At the r²SCAN+D4 level, C8H6O4S2 in P-1, no. 2 shows a density of 1.77 g/cm³ and an energy above competing phases of 170 meV/atom.
At the r²SCAN+rVV10 level, SrHgSe2 in Pnma shows a density of 6.50 g/cm³, an energy above competing phases of 45 meV/atom and a cohesive energy of 3.30 eV/atom.
At the HSE06 level, Cd1 I4 La2 S2 in R-3m, no. 166 shows a theoretical least direct gap of 2.93 eV.
At the r2SCAN level, Sc3Pt2Sn3 in P63/mcm shows a density of 9.01 g/cm³, a cohesive energy of 4.75 eV/atom and a states at Fermi level of 0.617 per eV per atom.
At the PBE level, Co2 Fe2 La1 in I4/mmm, no. 139 shows a volume of 16 Å³/atom.
According to r2SCAN, Ba1 Ga1 Zn1 in P63/mmc, no. 194 (spin polarisation off) has a shear modulus of 15 GPa and a Young's modulus of 39 GPa.
At the PBE level, Co1 Cs4 O4 in P-421c, no. 114 shows a formation energy of -1.2 eV/atom.
According to r2SCAN, Co6 Ga2 S2 Se7 in F222, no. 22 has a theoretical band gap of 0.7 eV.
At the HSE06 level, As2 H1 K1 O6 in C2, no. 5 shows a formation energy of -1.3 eV/atom.
According to r2SCAN, Li3AlCrN4 in P-42m has a volume of 10 Å³/atom.
According to r2SCAN, Al3 Ge2 Lu3 Ni1 in P-62m, no. 189 has a formation energy of -0.8 eV/atom.
According to a learned potential, harmonic, on a structure that the potential relaxed and DFT didn't, CsOH·2H2O in P4mm, no. 99 has a lowest optical phonon at Γ (negative if imaginary) by a learned potential of 85 cm⁻¹, a highest phonon at Γ without the LO shift by a learned potential of 3809 cm⁻¹, a lowest phonon among the waves that double the cell (negative if imaginary) by a learned potential of 41 cm⁻¹, a most imaginary phonon (negative, or 0 if there is none) by a learned potential of 0 cm⁻¹, a top of the phonon spectrum by a learned potential of 3810 cm⁻¹ and a mean phonon frequency by a learned potential of 1063 cm⁻¹.
According to r²SCAN+rVV10, Na4 P2 S6 in C2/m, no. 12 has a net magnetic moment of 0.0 μB/atom.
At the r2SCAN level, Cu1 Mn1 O3 in Imm2, no. 44 shows a formation energy of -1.4 eV/atom.
At the r2SCAN level, rutile HfO2 shows a density of 9.27 g/cm³ and a cohesive energy of 7.78 eV/atom. As measured, HfO2 (monoclinic, P21/c) has a cohesive energy of 7.6959 eV per atom (0 K). As measured, HfO2 (phase not stated) has a density of 10.108 g/cm³ (X-ray diffraction).
At the r2SCAN level, CoTi2S4 in C2/m shows a net magnetic moment of 0.0 μB/atom.